According to r2SCAN, Na3Ta12O31 (Pm) has a photon-energy span of the optically clear window above the lowest-lying plasmon mode of 2.78 eV, a spectral bandwidth of optical hyperbolicity of 0.53 eV, a CIELAB chroma of 3, a lightness index L* of 46, an a* of 0.00 and a b* component in CIE L*a*b* color space of -3.
At the r²SCAN+rVV10 level, MgZr5N6 (magnesium zirconium nitride) (C2/m, #12) shows a photon-energy span of the optically clear window above the lowest-lying plasmon mode of 0.02 eV, a spectral bandwidth of optical hyperbolicity of 0.00 eV, a CIELAB chroma of 52, a lightness index L* of 88, an a* of -9 and a b* component in CIE L*a*b* color space of 51.
At the r²SCAN+rVV10 level, K2Cr3Te6 (C2/m) shows a photon-energy span of the optically clear window above the lowest-lying plasmon mode of 0.00 eV, a spectral bandwidth of optical hyperbolicity of 0.27 eV, a CIELAB chroma of 2, a lightness index L* of 62, an a* of -1 and a b* component in CIE L*a*b* color space of 2.
According to r2SCAN, La2NF (R-3m) has a photon-energy span of the optically clear window above the lowest-lying plasmon mode of 0.00 eV, a spectral bandwidth of optical hyperbolicity of 0.06 eV, a CIELAB chroma of 50, a lightness index L* of 82, an a* of -9 and a b* component in CIE L*a*b* color space of 49.